Calculated properties

formula; case; method; result
gas-phase silylation Ni(CH2CHCH2)Cp + Si2Cl6 → Ni(SiCl3)Cp + SiCl3CH2CHCH2; -; ωB97X-D3(BJ); "reacting Ni-C bond length in reactant 1 1.94 Å; Mayer bond order (MBO) of the reactive Ni–C bond in the first reactant 1.96; atomic charge of Ni in the first reactant from Hirshfeld population analysis 0.10 e; length of the reacting Si–Si bond in the second reactant 2.31 Å; Si–Si Mayer BO (reacting bond of reactant 2) 0.90; Hirshfeld atomic charge of Si at the reaction center in reactant 2 0.24 e"
gas-phase protolysis Ni(EtCp)2 + N2H4 → Ni(NH2NH)(EtCp) + EtCpH; EtCpH: 1-ethylcyclopentadiene; ωB97X-D3(BJ); "reacting Ni-C bond length in reactant 1 2.18 Å; Mayer bond order (MBO) of the reactive Ni–C bond in the first reactant 1.85; atomic charge of Ni in the first reactant from Hirshfeld population analysis 0.22 e; length of the hydrogen–nitrogen bond that reacts in the second reactant 1.02 Å; MBO(H–N) for the reacting bond in the second reactant 0.99"